Simulation summary

At the HSE level, Pca2_1 ZrO2:(Y,Ga) with 6.25% Y and 6.25% Ga on the cation sublattice and 3.12% charge-compensating V_O on the O sublattice (zero pressure, one Zr28Y2Ga2O62 SQS) (remark: not checked against measurements; the polar phase is strongly distorted) shows a unit-cell parameter a of 5.255 angstrom, a lattice constant b of 5.077 angstrom and a lattice parameter c of 5.093 angstrom.